{"formula": "interfacial diffusion of Ti at the Mo(110)/β-Si3N4(0001) coincidence interface", "case": "periodic interface cell with 15:2 surface cells, 19.5° between the lattices, Si3N4 strain 3.6% × 1.5%", "xc": "PBEsol", "remark": "the same calculation in r2SCAN missed its lab check; an idealized interface", "diffusion barrier of the Ti_MoV_Mo pair along [-111] [eV]": 3.03, "diffusion barrier of the Ti_MoV_Mo pair along [1-12] [eV]": 3.03, "Ti interstitial(cy) migration barrier along [-111] [eV]": 3.93, "Ti interstitial(cy) migration barrier along [1-12] [eV]": 3.75}